{"formula": "Na3LiBe2S4", "sg": "Cm", "xc": "r2SCAN+D3(BJ)", "calculated band gap [eV]": 4.5}
{"formula": "cubic NbFeP (niobium iron phosphide)", "sg": "F-43m", "xc": "GGA-PBEsol", "energy of formation [eV/atom]": -0.8}